Simulation summary

[r²SCAN] LiCd3 (space group P63/mmc): density = 7.30 g/cm³, energy above competing phases = -17 meV/atom, cohesive energy = 1.38 eV/atom, states at Fermi level = 0.27 per eV per atom
[r²SCAN] ReCu72Si23 (space group P-6m2), no spin: density = 8.01 g/cm³, cohesive energy = 4.14 eV/atom, states at Fermi level = 0.296 per eV per atom
[r²SCAN] HfTi4N6 (space group C2/m): density = 6.50 g/cm³, energy above competing phases = 70 meV/atom, cohesive energy = 6.67 eV/atom, states at Fermi level = 0.31 per eV per atom
[r²SCAN] Ca4CrN4 (space group Pnma, no. 62): density = 3.00 g/cm³, energy above competing phases = 48 meV/atom, cohesive energy = 4.49 eV/atom
[r²SCAN] Si2ON2 (space group Cmc21): density = 2.80 g/cm³, energy above competing phases = -26 meV/atom, cohesive energy = 6.18 eV/atom; vs measured: density = 2.81 g/cm³ (orthorhombic, theoretical (full) density)
[r2SCAN+rVV10] K2S (space group P63/mmc): density = 2.21 g/cm³, energy above competing phases = 41 meV/atom, cohesive energy = 2.87 eV/atom; vs measured: K2S (Fm-3m): density = 1.74 g/cm³, cohesive energy = 2.89 eV per atom (heats of formation)
[r2SCAN+rVV10] Ag12Zn11AuIn12Se36 (space group Cm, no. 8): density = 5.75 g/cm³, energy above competing phases = 28 meV/atom, cohesive energy = 3.19 eV/atom, states at Fermi level = 0.13 per eV per atom
[r²SCAN] Sc3TaO6 (space group Ia-3, no. 206): density = 5.73 g/cm³, cohesive energy = 7.10 eV/atom
[r2SCANh] Be7ZnSn8As16 (space group I-4, no. 82): density = 5.26 g/cm³, energy above competing phases = 4 meV/atom
[HSE06+D3] Dy3In5O12 (space group Ia-3d, no. 230): density = 7.81 g/cm³, energy above competing phases = 99 meV/atom
[r2SCANh] Ba7RhTa16O48 (space group P-31m, no. 162): density = 7.18 g/cm³, energy above competing phases = 58 meV/atom
[revTPSS] Rh17S15 (space group Pm-3m, no. 221): density = 7.64 g/cm³, states at Fermi level = 0.47 per eV per atom
[r²SCAN] Y6AgS4 (space group Cmcm, no. 63): density = 5.01 g/cm³, energy above competing phases = -7 meV/atom, cohesive energy = 5.32 eV/atom, states at Fermi level = 0.50 per eV per atom
[r²SCAN] Ca3Ni6Sb4As2 (space group Immm, no. 71): density = 6.52 g/cm³, energy above competing phases = 33 meV/atom, cohesive energy = 3.93 eV/atom, states at Fermi level = 0.48 per eV per atom
[r2SCAN+rVV10] YInTe3 (space group Cmc21, no. 36): density = 5.41 g/cm³, energy above competing phases = 25 meV/atom, cohesive energy = 3.93 eV/atom
[r²SCAN] MgFeGaO4 (space group P4122, no. 91): density = 4.91 g/cm³, energy above competing phases = 27 meV/atom, cohesive energy = 5.15 eV/atom
[r²SCAN] lautite (CuAsS): density = 4.91 g/cm³, energy above competing phases = -13 meV/atom, cohesive energy = 3.47 eV/atom; vs measured: CuAsS (lautite, Pna21): density = 4.9 g/cm³ (measured)
[r2SCAN+rVV10] CdAlSbS (space group R3m, no. 160): density = 4.51 g/cm³, energy above competing phases = 36 meV/atom, cohesive energy = 3.29 eV/atom
[r2SCAN+rVV10] CsCuHfSe3 (space group Cmcm, no. 63): density = 6.50 g/cm³, energy above competing phases = -27 meV/atom, cohesive energy = 4.60 eV/atom
[r²SCAN] V2Ru (space group I4/mmm): density = 8.52 g/cm³, energy above competing phases = -10 meV/atom, cohesive energy = 5.59 eV/atom, states at Fermi level = 0.67 per eV per atom
[r²SCAN] Cu4Ag (space group I4/m): density = 9.51 g/cm³, energy above competing phases = 85 meV/atom, cohesive energy = 3.60 eV/atom, states at Fermi level = 0.28 per eV per atom
[r2SCAN+rVV10] Be2TeSe (space group P-4m2): density = 4.74 g/cm³, energy above competing phases = 42 meV/atom, cohesive energy = 3.91 eV/atom
[r²SCAN] Pb3GeO5 (space group P21): density = 8.25 g/cm³, energy above competing phases = -3 meV/atom, cohesive energy = 4.39 eV/atom
[r²SCAN] Sc2Si3 (space group P-1, no. 2): density = 3.37 g/cm³, energy above competing phases = 74 meV/atom, cohesive energy = 5.03 eV/atom, states at Fermi level = 0.43 per eV per atom
[r2SCAN+rVV10] Pd2AgBi (space group Fm-3m, no. 225): density = 12.31 g/cm³, energy above competing phases = 10 meV/atom, cohesive energy = 3.86 eV/atom, states at Fermi level = 0.33 per eV per atom
[r²SCAN] Ca16RhSi7O32 (space group P1, no. 1): density = 3.11 g/cm³, energy above competing phases = 37 meV/atom, cohesive energy = 6.06 eV/atom
[r²SCAN] Hf5ZrN6 (space group C2/m, no. 12): density = 12.67 g/cm³, cohesive energy = 7.41 eV/atom, states at Fermi level = 0.302 per eV per atom
[r²SCAN] YAM (YAM): density = 4.51 g/cm³, energy above competing phases = 20 meV/atom, cohesive energy = 6.98 eV/atom; vs measured: density = 4.497 g/cm³ (ceramic, 99.5% dense, spark plasma sintered at 1800 C, Archimedes)
[r²SCAN] CrB-type calcium monosilicide: density = 2.39 g/cm³, cohesive energy = 3.98 eV/atom, states at Fermi level = 0.368 per eV per atom; vs measured: density = 2.39 g/cm³ (orthorhombic, 298 K)
[r2SCAN+rVV10] Sr3Hg2Tl (space group Cmmm, no. 65): density = 7.70 g/cm³, energy above competing phases = 0 meV/atom, cohesive energy = 2.19 eV/atom, states at Fermi level = 0.56 per eV per atom
[r2SCAN+rVV10] CsFeAs (space group P4/nmm, no. 129): density = 5.49 g/cm³, cohesive energy = 3.28 eV/atom
[r²SCAN] Ce3MgIr8 (space group R3m, no. 160): density = 15.42 g/cm³, energy above competing phases = 3 meV/atom, cohesive energy = 6.58 eV/atom, states at Fermi level = 1.29 per eV per atom